First-principles data

GaIr$_{2}$V (space group I4/mmm) by r2SCAN meta-GGA → shear elastic modulus 100 GPa, E 267 GPa
Li2BeH4 (space group R-3), compare: structure by RPBE against the same structure → DFT-RPBE total energy minus that of the lower structure reported for this attempt 28 meV per atom